First-principles data

Crystal, Space group, Method, Result
PbSrSb2, #123, PBEsol, calculated energy band gap 0.0 eV
RuCePN, #129, r2SCAN, density 7.25 g/cc; energy above the lowest-energy combination of other phases -62 meV/atom; E_coh 5.95 eV atom⁻¹; density of states at the Fermi energy 0.35 per eV per atom